Calculated properties

At the DFT-PBEsol level, GeSi3Sn2 in Cm shows a density of 4.383 g/cm³, a mean distance to the nearest neighbour of 2.458 Å, a lattice constant a of 13.67 Å, a lattice constant b of 4.128 Å, a lattice constant c of 11.70 Å and a β of the conventional cell of 115.2 °. According to DFT-PBEsol, Si5C3 in P-43m has a density of 2.926 g/cm³, a mean distance to the nearest neighbour of 1.988 Å, a lattice constant a of 4.644 Å, a mean distance from C to its 4 nearest neighbours of 1.960 Å and a mean distance from Si to its 4 nearest neighbours of 2.049 Å. According to DFT-r2SCAN, AlInSn2Sr2 in P63mc has a density of 5.077 g/cm³, a mean distance to the nearest neighbour of 3.010 Å, a lattice constant a of 4.717 Å, a lattice constant c of 18.82 Å, a mean distance from In to its 7 nearest neighbours of 3.113 Å and a mean distance from Al to its 7 nearest neighbours of 3.089 Å. According to DFT-PBE, Cl2Cs2I4Sn in I4/mmm has a density of 3.971 g/cm³, a mean distance to the nearest neighbour of 3.040 Å, a lattice constant a of 8.343 Å, a lattice constant c of 11.57 Å, a mean distance from I to its nearest neighbour of 2.893 Å and a mean distance from Cl to its nearest neighbour of 2.508 Å. According to DFT-PBEsol, GeMg2O6Ti in R3 has a density of 4.402 g/cm³, a mean distance to the nearest neighbour of 1.903 Å, a lattice constant a of 5.017 Å, a lattice constant c of 13.76 Å, a mean distance from Ge to its 6 nearest neighbours of 1.923 Å and a mean distance from Ti to its 6 nearest neighbours of 1.975 Å. At the DFT-PBEsol level, La2In9Ga3 in Cm shows a density of 7.321 g/cm³, a mean distance to the nearest neighbour of 2.808 Å, a lattice constant a of 9.129 Å, a lattice constant b of 9.047 Å, a lattice constant c of 8.350 Å and a β of the conventional cell of 90.41 °. According to DFT-PBEsol, GePd3Pt3Si2 in P-6 has a density of 13.19 g/cm³, a mean distance to the nearest neighbour of 2.470 Å, a lattice constant a of 6.486 Å, a lattice constant c of 3.570 Å, a mean distance from Si to its 9 nearest neighbours of 2.523 Å and a mean distance from Ge to its 9 nearest neighbours of 2.638 Å. According to DFT-r2SCAN, AlAs3GaIn2P in Cm has a density of 4.869 g/cm³, a mean distance to the nearest neighbour of 2.470 Å, a lattice constant a of 8.219 Å, a lattice constant b of 8.245 Å, a lattice constant c of 5.859 Å and a β of the conventional cell of 90.00 °. At the DFT-r2SCAN level, HfLa2O7Ti in Imma shows a density of 6.895 g/cm³, a mean distance to the nearest neighbour of 2.090 Å, a lattice constant a of 7.483 Å, a lattice constant b of 7.491 Å, a lattice constant c of 10.59 Å and a mean distance from Ti to its 6 nearest neighbours of 1.995 Å. At the DFT-PBEsol level, CGePbSi in I212121 shows a density of 7.045 g/cm³, a mean distance to the nearest neighbour of 2.153 Å, a lattice constant a of 5.152 Å, a lattice constant b of 5.499 Å, a lattice constant c of 10.65 Å and a mean distance from Ge to its 4 nearest neighbours of 2.546 Å. At the DFT-PBE level, Ga2In2P3Sb in Cmm2 shows a density of 4.699 g/cm³, a mean distance to the nearest neighbour of 2.502 Å, a lattice constant a of 8.287 Å, a lattice constant b of 8.370 Å, a lattice constant c of 5.948 Å and a mean distance from In to its 4 nearest neighbours of 2.632 Å. At the DFT-PBEsol level, SSe7Sn4 in P1 shows a density of 4.890 g/cm³, a mean distance to the nearest neighbour of 2.518 Å, a lattice constant a of 6.709 Å, a lattice constant b of 6.739 Å, a lattice constant c of 8.229 Å and a mean distance from S to its 2 nearest neighbours of 2.425 Å.